Simulation summary

When TiW [P2_1/m, no. 11] is calculated with r²SCAN, the Re(ε) at 633 nm is 0.82 and the imaginary part of the dielectric function at 633 nm is 19. When Hf2MnRu [P4/mmm, no. 123] is calculated with r²SCAN, the Re(ε) at 633 nm is -0.55 and the imaginary part of the dielectric function at 633 nm is 19. We ran r²SCAN on Ca2AgAu4Al3 [P-4m2, no. 115] and found that its Re(ε) at 633 nm is -16 and its imaginary part of the dielectric function at 633 nm is 12. We ran r²SCAN on Sc2NiIr [P4/mmm] and found that its Re(ε) at 633 nm is -4.0 and its imaginary part of the dielectric function at 633 nm is 9.2. When Pd5TlSe [P4/mmm, no. 123] is calculated with r²SCAN, the Re(ε) at 633 nm is -6.3 and the imaginary part of the dielectric function at 633 nm is 22. We ran r²SCAN on Ba2MgCu3Sn4 [P-4m2, no. 115] and found that its Re(ε) at 633 nm is -0.37 and its imaginary part of the dielectric function at 633 nm is 9.2. We ran r²SCAN on Ca2LaPd9 [R-3m, no. 166] and found that its Re(ε) at 633 nm is -5.0 and its imaginary part of the dielectric function at 633 nm is 21. When Ba2AuIn7 [P4mm, no. 99] is calculated with r²SCAN, the Re(ε) at 633 nm is -3.9 and the imaginary part of the dielectric function at 633 nm is 22.